First-principles data

Formula, Space group, Theory, Remark, Magnetic moment per atom [Bohr magnetons per atom]
TmAgSe2, P212121, r2SCAN, 4f moments left out, 0.00